Simulation summary

At the HSE06 level, a nearest-neighbor C_O–Ta_Hf pair in m-HfO2 shows a binding energy (positive if they attract) (C_O(+3) + Ta_Hf(+1) → C_O–Ta_Hf(+4)) of -0.41 eV, a binding energy (positive if they attract) (C_O(+2) + Ta_Hf(+1) → C_O–Ta_Hf(+3)) of 0.11 eV, a binding energy (positive if they attract) (C_O(+1) + Ta_Hf(+1) → C_O–Ta_Hf(+2)) of 0.38 eV, a binding energy (positive if they attract) (C_O(-2) + Ta_Hf(+1) → C_O–Ta_Hf(-1)) of 1.35 eV and a binding energy (positive if they attract) (C_O(-2) + Ta_Hf(0) → C_O–Ta_Hf(-2)) of 0.38 eV.